Simulation summary

| Crystal | Space group | System | Theory | Remark | Result |
|---|---|---|---|---|---|
| Lu6O3N2 | C2/m | +1.5% (100) biaxial strain, out-of-plane dimension fixed | HSE06 | - | density of states within about 0.4 eV of the Fermi level 0.295 states/eV per atom |
| Sb2Ir2O7 | Fd-3m | - | PBEsol | - | density of states within about 0.4 eV of the Fermi level 0.340 states/eV per atom |
| Zr2Si | Pnma | +2.4% (001) biaxial strain, out-of-plane dimension fixed | LDA | - | density of states within about 0.4 eV of the Fermi level 1.007 states/eV per atom |
| MnFeCo2Pd6 | P21/m | lattice fixed to that of MnFeCo2Ni6 | HSE06 | - | density of states within about 0.4 eV of the Fermi level 0.284 states/eV per atom; spin polarisation near the Fermi level -43.80 %; largest spin moment on one atom 3.921 μB |
| Ti3VMo4Pd4 | I4mm | - | r²SCAN | - | density of states within about 0.4 eV of the Fermi level 0.628 states/eV per atom |
| Zr2W3TiC6 | P4mm | - | r²SCAN | - | density of states within about 0.4 eV of the Fermi level 0.367 states/eV per atom |
| epsilon-Fe3Ge | - | ferromagnetic alignment | PBEsol | doubtful | density of states within about 0.4 eV of the Fermi level 0.883 states/eV per atom |
| Ti5TaRu6 | Cmmm | -3% (100) biaxial strain, out-of-plane dimension fixed | r²SCAN | - | density of states within about 0.4 eV of the Fermi level 0.372 states/eV per atom; energy relative to the unstrained cell 51.75 meV/atom; mean in-plane stress, positive in tension -19.46 GPa |